Computed values

Q: What does SevenNet-0 (machine-learned potential) give for the chromium nitride Cr4N [#221]?
A: The E_form is -0.29 eV/atom.

Task: estimate the HSE result for FeCoPd4Ni10 intermetallic [#12] (remark: doubtful: it includes the strain energy of another functional's geometry).
Answer: E_form -0.07 eV/atom

Q: What does SevenNet-0 (machine-learned potential) give for CdZnSe2 [P3m1]?
A: The E_form is -0.65 eV/atom.

Q: What does DFT-LDA give for CaAu5Pb2 [Immm] (remark: doubtful: it includes the strain energy of another functional's geometry)?
A: The E_form is -0.25 eV/atom.

Task: estimate the HSE result for the rubidium copper arsenide Rb5CuAs2 [#166].
Answer: E_form -0.34 eV/atom

Q: What does vdW-DF-C09 give for F5PbSb [#9] (remark: doubtful: it includes the strain energy of another functional's geometry)?
A: The E_form is -2.42 eV/atom.

Q: What does rev-vdW-DF2 give for Y2AuCd intermetallic [#225]?
A: The E_form is -0.61 eV/atom.

Q: What does WC give for Ga2GeS5 [Cmcm] (remark: doubtful: it includes the strain energy of another functional's geometry)?
A: The E_form is -0.34 eV/atom.

Q: What does GGA-PBEsol give for Cd5HgSe3Te3 [P3m1]?
A: The E_form is -0.40 eV/atom.

Task: estimate the OFR2 result for Ag2CdGeSeTe3 [#39] (Cm-type order, 42% pairs of dissimilar atoms) (remark: doubtful: it includes the strain energy of another functional's geometry).
Answer: E_form -0.19 eV/atom

Q: What does HSE give for ScZrNi4Al2 intermetallic [#187]?
A: The E_form is -0.64 eV/atom.

Q: What does r²SCAN give for La2Pt4Al3Si [P-4m2]?
A: The E_form is -1.20 eV/atom.

Task: estimate the PET-OMat-S (machine-learned potential) result for W5V2 intermetallic [#139].
Answer: E_form -0.04 eV/atom

Task: estimate the PET-OMAD-S (machine-learned potential) result for La3Pd4Ga4 intermetallic [#71] (remark: doubtful: it relaxed to a cell whose proportions differ from the given one's by over 8%).
Answer: E_form -0.82 eV/atom

Task: estimate the PET-OMat-S (machine-learned potential) result for the calcium nickel arsenide Ca2Ni3As [#166].
Answer: E_form -0.39 eV/atom

Task: estimate the AM05 result for NbRhAl5 [P4/mmm].
Answer: E_form -0.45 eV/atom